Simulation summary

- Li$_3$Tl (Fm$\bar{3}$m, no. 225): r2SCAN elastic constant C44 27.35 GPa, Poisson's ratio (Hill average) 0.256
- GaHfPd (P$\bar{6}$2m, no. 189): PBEsol elastic constant C44 92.27 GPa, Poisson's ratio (Hill average) 0.321, longitudinal speed of sound in a polycrystal 4.575 km/s, transverse speed of sound in a polycrystal 2.348 km/s, elastic Debye temperature 305.9 K
- Ni$_7$Ta (P$\bar{6}$m2, no. 187): MACE-MPA-0 (machine-learned potential) elastic constant C44 64.17 GPa, Poisson's ratio (Hill average) 0.338, longitudinal speed of sound in a polycrystal 5.371 km/s, transverse speed of sound in a polycrystal 2.657 km/s, elastic Debye temperature 391.4 K
- Co$_2$Fe$_4$Pd (I4mm, no. 107): MACE-MPA-0 (machine-learned potential) elastic constant C44 116.8 GPa, Poisson's ratio (Hill average) 0.306, longitudinal speed of sound in a polycrystal 5.778 km/s, transverse speed of sound in a polycrystal 3.054 km/s, elastic Debye temperature 439.8 K
- B2 RuTi: PBEsol elastic constant C44 93.35 GPa, Poisson's ratio (Hill average) 0.287, longitudinal speed of sound in a polycrystal 6.682 km/s, transverse speed of sound in a polycrystal 3.655 km/s, elastic Debye temperature 501.9 K
- CuNi$_2$PdSn$_4$ (P$\bar{3}$m1, no. 164): SevenNet-l3i5 (machine-learned potential) elastic constant C44 41.63 GPa, Poisson's ratio (Hill average) 0.407, longitudinal speed of sound in a polycrystal 3.805 km/s, transverse speed of sound in a polycrystal 1.509 km/s, elastic Debye temperature 192.0 K
- CsNa$_2$NbSe$_4$ (I$\bar{4}$2m, no. 121): PET-MAD-S 1.6+D3(BJ) (machine-learned potential) elastic constant C44 3.92 GPa, Poisson's ratio (Hill average) 0.386, longitudinal speed of sound in a polycrystal 2.702 km/s, transverse speed of sound in a polycrystal 1.163 km/s, elastic Debye temperature 122.9 K
- AgAu$_5$P (P4/mmm, no. 123): PET-OMat-S (machine-learned potential) elastic constant C44 15.21 GPa, Poisson's ratio (Hill average) 0.432, longitudinal speed of sound in a polycrystal 3.007 km/s, transverse speed of sound in a polycrystal 1.040 km/s, elastic Debye temperature 133.7 K
- CdGaSbSe (R3m, no. 160): PBEsol elastic constant C44 19.69 GPa, Poisson's ratio (Hill average) 0.302, longitudinal speed of sound in a polycrystal 3.842 km/s, transverse speed of sound in a polycrystal 2.047 km/s, elastic Debye temperature 223.2 K
- Nb5Ga2C3 (R-3m): MACE-MPA-0 (machine-learned potential) elastic constant C44 122.9 GPa, Poisson's ratio (Hill average) 0.286, longitudinal speed of sound in a polycrystal 6.652 km/s, transverse speed of sound in a polycrystal 3.642 km/s, elastic Debye temperature 500.8 K
- Ga$_2$In$_5$PSb$_6$ (R3m, no. 160): PET-OMat-S (machine-learned potential) elastic constant C44 17.58 GPa, Poisson's ratio (Hill average) 0.284, Vickers hardness (empirical estimate) 3.025 GPa, longitudinal speed of sound in a polycrystal 3.550 km/s, transverse speed of sound in a polycrystal 1.949 km/s, elastic Debye temperature 201.3 K
- C$_2$GaTa$_3$ (P6$_3$/mmc, no. 194): PET-OMAD-S (machine-learned potential) elastic constant C44 149.8 GPa, Poisson's ratio (Hill average) 0.276, longitudinal speed of sound in a polycrystal 5.162 km/s, transverse speed of sound in a polycrystal 2.871 km/s, elastic Debye temperature 405.0 K
- CoCuFe$_2$Ni (P4mm, no. 99): PET-OMat-S (machine-learned potential) elastic constant C44 92.33 GPa, Poisson's ratio (Hill average) 0.338, longitudinal speed of sound in a polycrystal 5.066 km/s, transverse speed of sound in a polycrystal 2.505 km/s, elastic Debye temperature 372.4 K
- Co$_2$Hf$_3$NiSi$_3$ (P3m1, no. 156): MACE-MPA-0 (machine-learned potential) elastic constant C44 41.87 GPa, Poisson's ratio (Hill average) 0.367, longitudinal speed of sound in a polycrystal 4.708 km/s, transverse speed of sound in a polycrystal 2.160 km/s, elastic Debye temperature 285.5 K
- ZrMo7 (P4/mmm): PET-MAD-S 1.6 (machine-learned potential) elastic constant C44 70.95 GPa, Poisson's ratio (Hill average) 0.290, longitudinal speed of sound in a polycrystal 5.421 km/s, transverse speed of sound in a polycrystal 2.950 km/s, elastic Debye temperature 386.2 K
- Nb2TiSiC4 (P3m1): MACE-MPA-0 (machine-learned potential) elastic constant C44 46.54 GPa, Poisson's ratio (Hill average) 0.366, longitudinal speed of sound in a polycrystal 6.586 km/s, transverse speed of sound in a polycrystal 3.029 km/s, elastic Debye temperature 432.5 K